Calculated properties

1. La2NBr3 [Ibam]: GGA-PBE mass per unit volume 5.24 g cm⁻³, ΔE vs. competing phases 23 meV per atom, cohesive energy of the solid 4.91 eV per atom
2. Pb7Te6I2 [No. 1]: GGA-PBEsol magnetic moment per atom 0.0 μ_B/atom
3. La5Ge3As [No. 193]: r²SCAN E_form -1.0 eV per atom
4. double perovskite barium lutetium tantalate, species: SiO2, start: crystal: r²SCAN energy given off on taking up solid SiO2 0.35 eV per formula unit of SiO₂, SiO2 mass uptake (step 1) 14.5 %
5. Li2Fe5S8 [No. 1]: r²SCAN atomic volume 20 Å3/atom
6. CeB3N4 [No. 190]: GGA-PBE maximum magnetic moment on an individual atom 0.65 μ_B, magnetic polarization J 0.00 T, ferromagnetic stabilization energy relative to the lowest competing magnetic order -15 meV per magnetic atom
7. Ni4Rh5H3 [No. 71]: r²SCAN magnetic moment per atom 0.6 μ_B/atom
8. BeV4O8 [No. 216]: r²SCAN+U E_form -2.4 eV per atom
9. Th2Al [No. 140]: r²SCAN E_form -0.3 eV per atom
10. BaSrSiO4 [No. 36]: r²SCAN atomic volume 15 Å3/atom
11. GeAsH3Br4 [No. 4]: r²SCAN+D4 mass per unit volume 3.32 g cm⁻³, ΔE vs. competing phases 107 meV per atom
12. CsTaTe3 [No. 194]: r²SCAN N(EF) divided by the mean N(E) on the emptier side 0.59, average electronic DOS on the emptier side of EF 0.60 per eV per atom
13. RhVO4 [P-1]: r²SCAN magnetic moment per atom 0.0 μ_B/atom
14. Sc2RhSi2 [No. 71]: r²SCAN atomic volume 17 Å3/atom
15. SrZnSn [No. 194]: r²SCAN mass per unit volume 5.33 g cm⁻³, ΔE vs. competing phases -48 meV per atom, cohesive energy of the solid 2.80 eV per atom, electronic density of states at the Fermi level N(EF) 0.13 per eV per atom
16. LiPbF3 [No. 63]: r²SCAN magnetic moment per atom 0.0 μ_B/atom
17. NaB2CN [No. 51]: HSE06, on the structure from r²SCAN, of the electrons alone, at long wavelengths HSE06 refractive index 2.121, HSE06-calculated refractive-index anisotropy Δn 0.629
18. BaLaF5 [C2/c]: r²SCAN+rVV10 magnetic moment per atom 0.0 μ_B/atom
19. FeRh2S4 [Fd-3m]: r²SCAN E_form -0.6 eV per atom
20. Sc5NiPb3 [No. 193]: r²SCAN calculated energy gap 0.0 eV
21. cobaltic fluoride [No. 167]: r²SCAN+rVV10 mass per unit volume 4.20 g cm⁻³, cohesive energy of the solid 4.09 eV per atom [experimental value: density = 3.88 g/cm³ (hexagonal), cohesive energy = 3.77 eV per atom (heats of formation)]
22. ScMnBe [No. 74]: r²SCAN atomic volume 15 Å3/atom
23. CsBaBr3 [Cmcm]: r²SCAN calculated energy gap 4.4 eV
24. Co2SnS4 [I-42m]: r²SCAN mass per unit volume 4.02 g cm⁻³, ΔE vs. competing phases 58 meV per atom, cohesive energy of the solid 3.97 eV per atom
25. KZn2As4 [I4/mmm]: r²SCAN E_form -0.2 eV per atom
26. SrAlGeF [No. 156]: r²SCAN magnetic moment per atom 0.0 μ_B/atom
27. LuRu2Ge2 [I4/mmm]: r²SCAN atomic volume 17 Å3/atom
28. RbNaHg2Cl6 [No. 31]: r²SCAN+rVV10 mass per unit volume 4.71 g cm⁻³, ΔE vs. competing phases 31 meV per atom, cohesive energy of the solid 2.52 eV per atom
29. trisodium niobate [No. 13]: r²SCAN magnetic moment per atom 0.0 μ_B/atom
30. lithium cadmium borate [No. 174]: r²SCAN magnetic moment per atom 0.0 μ_B/atom
31. Ba3Eu2O5Br [No. 47]: r²SCAN+rVV10 E_form -2.9 eV per atom
32. MnCoAs [No. 62]: r²SCAN magnetic moment per atom 1.0 μ_B/atom